DFT results

We ran LDA on LaAuOS [Cmme] and found that its polycrystalline shear wave velocity is 2.056 km/s and its Debye temperature from elastic constants is 260.4 K. We ran r2SCAN on Sc4La3BiO12 [P1] (+2% biaxial strain in the (001) plane, other dimensions held) (remark: without LO-TO splitting) and found that its highest optical phonon frequency at Γ is 663 cm^-1. When HgZnSeTe [P3m1] is calculated with Stillinger-Weber (force field), the mean atomic volume is 27.8 Å³ per atom. When Mg3Cd3S4Te2 [P3m1] is calculated with HISS, the calculated E_gap is 1.71 eV.